Calculated properties

At the r²SCAN level, BaCaSn (001) in Pnma, orthorhombic shows a surface energy of 0.6 J/m².
At the PBEsol level, the (001) surface of HfZrC2 in P4/mmm shows a surface energy of 1.9 J/m².